orthorhombic Ba2In2O5 (barium indate) (space group Pmm2), neutral V_{O} center (site 2 of 4), 36-atom cell / DFT (r2SCAN) / displacement d_max of the most displaced host atom 0.201 Å
hexagonal perovskite Ta4Ba5O15, Nb_{Ba} center (site 1 of 3), 1 in 5 / BLYP / total spin moment m_s of the cell 1.001 μB / maximum local spin moment 0.691 μB
tetragonal Li2SnF6 (lithium hexafluorostannate) (space group P42/mnm), (001) surface, 13.8 Å film / DFT (r2SCAN) / EA 2.89 eV
Sr2SbBr (space group R-3m), neutral Br vacancy, 28-atom cell / TASK / maximum local spin moment 0.013 μB
Au5Y4La, slab model of the (110) surface, about 10 Å thick, with Cu for the outermost Au / hybrid DFT (HSE06) / density of states within about 0.2 eV of the Fermi energy 0.737 states/eV per atom
Heusler GaMnCo2 / PBEsol+DMFT / largest persistent d-electron local moment in the paramagnet 3.246 μB / max. d-shell μ_inst 3.467 μB
tetragonal RhZrMg2 (space group P4mm) / DFT (r2SCAN) / density of states within about 0.4 eV of the Fermi energy 0.636 states/eV per atom
trigonal PdPt2Se6 (space group P-31m), nanosheet, 1 layer / r²SCAN+D3(BJ) / cleavage energy E_cl 0.47 J/m2
zinc-blende scandium mononitride / hybrid DFT (HSE06) / median of the optical transition energies 7.414 eV
tetragonal Ru5WSc4(101) slab (space group P4/mmm), 12.3 Å film / r²SCAN+SOC (remark: doubtful: it includes the strain energy of another functional's geometry) / surface energy per unit area 2.45 J/m2
orthorhombic Ni12V2NbTa (space group Fmm2) / DFT (r2SCAN) / calculated density 9.760 g/cm^3 / mean distance to the closest neighbouring atom 2.460 Å / a-axis length 8.283 Å / b-axis length 10.02 Å / unit cell dimension c 8.853 Å / mean bond length at the Ta site for 12-fold coordination 2.557 Å
trigonal In3Pd2 (space group P-3m1) / AM05 (remark: doubtful) / density of states within about 0.4 eV of the Fermi energy 0.324 states/eV per atom
Co3Al (space group Fm-3m), (110) surface, 7.9 Å film / DFT (PBEsol) / surface energy per unit area 2.39 J/m2
orthorhombic AlCu5Ni6(001) slab (space group Immm), 5.3 Å film / DFT (PBEsol) / calculated energy band gap 0.00 eV
tetragonal Ti2ZrC3(110) slab (space group I4/mmm), 6.7 Å film / DFT (r2SCAN) / work function 4.04 eV
Bi2O2Se (space group I4/mmm) / hybrid DFT (HSE06) / calculated maximum gap around the Fermi energy 1.138 eV / calculated energy of the lowest unoccupied state relative to the highest occupied state 1.138 eV
monoclinic Cu2BaGe (space group C2/m) / DFT (LDA) / calculated energy band gap 0.00 eV
monoclinic Co5Cr(100) slab (space group C2/m), 7.3 Å film / MEAM (force field) / surface energy per unit area 2.00 J/m2
tetragonal InHfMg2 (space group P4/mmm), Ga_{In} center, 1 in 8 / DFT (PBEsol) / energy of substitution -0.17 eV
LiNbO3-type zinc metagermanate, B_{Ge} center, 1 in 8 / r²SCAN0 / calculated energy of the lowest unoccupied state relative to the highest occupied state 0.000 eV / total spin moment m_s of the cell 1 μB / maximum local spin moment 0.184 μB
trigonal Sn3Mg4Ge3O16 (space group P3m1), neutral V_{Mg} center (site 2 of 4), 26-atom cell / DD-r²SCANH (remark: doubtful: the k-mesh, or the interpolation on it, may be too coarse) / calculated energy of the lowest unoccupied state relative to the highest occupied state 0.647 eV
PdAu2Zn6 (space group C2/m) / PET-MAD-S 1.6 (machine-learned potential) / lowest Γ-point phonon frequency excluding acoustic modes (imaginary reported as negative) 61.92 cm^-1
monoclinic SnGe3C4 (space group Cm) / DFT (PBEsol) (remark: doubtful: it relaxed to a cell whose proportions differ from the given one's by over 8%) / V/N 17.7 Å³ per atom
tetragonal AlZn2AgS4 (space group I-42m), Hg_{Al} center, 1 in 4 / DFT (PBEsol) / calculated maximum gap around the Fermi energy 1.454 eV / calculated energy of the lowest unoccupied state relative to the highest occupied state 0.000 eV